DFT results

## WNi3 intermetallic [Pm-3n]
SevenNet-l3i5 (machine-learned potential) results
lowest zone-centre optic mode frequency (negative when imaginary): 18.75 1/cm